Computed values

r2SCAN+U run on Ba2HfTiO6 in Fm-3m, neutral O vacancy finished: M_tot(with vacancy) − M_tot(pristine) = 2 μB
r2SCAN run on NaSr3SiS3 in I-43m, #217, neutral S vacancy finished: M_tot(with vacancy) − M_tot(pristine) = 0.00 μB
r2SCAN run on wakefieldite (YVO4), neutral vanadium vacancy finished: M_tot(with vacancy) − M_tot(pristine) = 1 μB
PBEsol run on Pr2PdSnO7 in Imma, neutral O vacancy (remark: 4f moments left out) finished: M_tot(with vacancy) − M_tot(pristine) = 0.00 μB